{"formula": "uncovered (0001) face of ruthenium", "case": "Si atom (bonded to C and 3 Cl) of intact adsorbed Si(nPr)Cl3, surface concentration Γ = 0.99 nm⁻²", "xc": "r2SCAN+rVV10", "remark": "at best metastable, as a reacted form is lower", "interatomic distance between bonded Si and C atoms [Å]": 1.84, "smallest bond length d(Si–Cl) [Å]": 2.04, "longest Si–Cl bond length [Å]": 2.07, "perpendicular height above the outermost heavy atom of the adsorbate-free substrate [Å]": 3.5}